Calculated properties

tetragonal MgZnZr in P4/nmm was studied in HSE, where its elastic tensor component C<sub>44</sub> equals 68.04 GPa.

trigonal Cd<sub>5</sub>HgSe<sub>4</sub>Te<sub>2</sub> in P3m1 was studied in SOGGA, where its elastic tensor component C<sub>44</sub> equals 11.76 GPa, its Poisson's ratio (Hill) equals 0.373, its polycrystalline P-wave velocity equals 3.291 km s⁻¹, its S-wave velocity of the polycrystalline material equals 1.480 km s⁻¹ and its θ<sub>D</sub> from the mean sound velocity equals 160.0 K.

Within GGA-PBEsol, ZnSiO3 in R3c is found to have an elastic tensor component C<sub>44</sub> of 127.7 GPa, a Poisson's ratio (Hill) of 0.255, a polycrystalline P-wave velocity of 8.932 km s⁻¹, a S-wave velocity of the polycrystalline material of 5.120 km s⁻¹ and a θ<sub>D</sub> from the mean sound velocity of 831.8 K.

Within EAM (force field), CoPt3 in P4/nmm is found to have an elastic tensor component C<sub>44</sub> of 86.54 GPa, a Poisson's ratio (Hill) of 0.381, a polycrystalline P-wave velocity of 4.140 km s⁻¹, a S-wave velocity of the polycrystalline material of 1.816 km s⁻¹ and a θ<sub>D</sub> from the mean sound velocity of 253.5 K.

rhombohedral C<sub>2</sub>V<sub>2</sub>Zr in R-3m was studied in PET-OMAD-S (machine-learned potential), where its elastic tensor component C<sub>44</sub> equals 50.47 GPa, its Poisson's ratio (Hill) equals 0.309, its polycrystalline P-wave velocity equals 6.914 km s⁻¹, its S-wave velocity of the polycrystalline material equals 3.631 km s⁻¹ and its θ<sub>D</sub> from the mean sound velocity equals 536.0 K.

Within rigid-ion Morse (force field), trigonal Mg<sub>2</sub>O<sub>3</sub>Zn in P-3m1 is found to have an elastic tensor component C<sub>44</sub> of 101.1 GPa, a Poisson's ratio (Hill) of 0.251, a polycrystalline P-wave velocity of 8.108 km s⁻¹, a S-wave velocity of the polycrystalline material of 4.675 km s⁻¹ and a θ<sub>D</sub> from the mean sound velocity of 733.1 K.

trigonal BaO<sub>6</sub>OsSb in P312 was studied in SevenNet-0 (machine-learned potential), where its elastic tensor component C<sub>44</sub> equals 29.57 GPa, its Poisson's ratio (Hill) equals 0.347, its polycrystalline P-wave velocity equals 4.454 km s⁻¹, its S-wave velocity of the polycrystalline material equals 2.153 km s⁻¹ and its θ<sub>D</sub> from the mean sound velocity equals 284.8 K.

rhombohedral CaGeIn<sub>2</sub>O<sub>6</sub> in R-3 was studied in MACE-MPA-0 (machine-learned potential), where its elastic tensor component C<sub>44</sub> equals 33.96 GPa, its Poisson's ratio (Hill) equals 0.255, its polycrystalline P-wave velocity equals 5.514 km s⁻¹, its S-wave velocity of the polycrystalline material equals 3.163 km s⁻¹ and its θ<sub>D</sub> from the mean sound velocity equals 435.3 K.